## indium gallium zinc oxide in R3m, no. 160, O vacancy, ordered model, (1 Zn + 3 In)-coordinated O site, charge +2
r2SCAN results
remark: a lower structure may have been missed; this charge state may not be the stable one
d(vacancy–Zn) for the closest Zn: 2.33 Å
radial distance r from the vacancy site to each of the 3 nearest In atoms: 2.42 Å